cubic Y2O3, Au_{i}, most stable configuration on the diffusion path
functional: DFT (PBEsol)
remark: not checked against measurements
ΔV_rel (q = +1, E_F = E_V): 15.3 Å^3
Ω_rel for q = +1 with E_F at the conduction-band minimum: 19.4 Å^3